Calculated properties

Crystal & Symmetry & Case & Theory & Remark & Result \\
\hline
GeBiSbTe4 & C2/m, #12 & -2% (001) biaxial strain & DFT-PBE & doubtful: the average over energy may be far from the value at the Fermi level itself, and can even change the other way & density of states within about 0.4 eV of the Fermi energy 0.448 states/eV per atom \\
HfTaNb4N6 & Pm & -2.4% uniaxial strain along [010] & DFT-PBEsol & doubtful: it relaxed to a cell whose proportions differ from the given one's by over 8% & density of states within about 0.4 eV of the Fermi energy 0.278 states/eV per atom; strain energy per atom 10.76 meV per atom; σ (uniaxial, tension positive) -13.63 GPa \\
hexagonal Co$_6$TiGe$_6$ & P6/mmm & under biaxial strain of -1% in the (11-20) plane & DFT-PBEsol & - & density of states within about 0.4 eV of the Fermi energy 0.769 states/eV per atom; strain energy per atom 3.633 meV per atom; average in-plane stress (tensile positive) -4.453 GPa \\
tetragonal Al$_8$Co$_4$Hf & I4/mmm & under biaxial strain of +1.5% in the (110) plane & DFT (LDA) & - & density of states within about 0.4 eV of the Fermi energy 0.626 states/eV per atom \\
orthorhombic ZrHfAs$_4$ & Pmn2$_1$ & under biaxial strain of +1.5% in the (100) plane & revPBE & - & density of states within about 0.4 eV of the Fermi energy 0.170 states/eV per atom; strain energy per atom 5.338 meV per atom; average in-plane stress (tensile positive) 2.900 GPa \\
monoclinic Ni$_8$Ge$_3$Si$_5$ & Cm & -0.8% [010] uniaxial strain & DFT-PBEsol & - & density of states within about 0.4 eV of the Fermi energy 0.288 states/eV per atom; strain energy per atom 0.320 meV per atom; σ (uniaxial, tension positive) -0.897 GPa \\
orthorhombic MnCrNb$_2$P$_2$ & Pmn2$_1$ & shear strain of +1.5% between the [100] and [010] directions & DFT-PBEsol & - & density of states within about 0.4 eV of the Fermi energy 0.743 states/eV per atom; spin polarisation near the Fermi level -16.26 %; maximum spin magnetic moment on a single atom 1.552 Bohr magnetons; strain energy per atom 1.471 meV per atom; shear stress 2.397 GPa \\
monoclinic NiCo$_2$RuSi$_8$ & Cm & - & WC & - & density of states within about 0.4 eV of the Fermi energy 0.364 states/eV per atom \\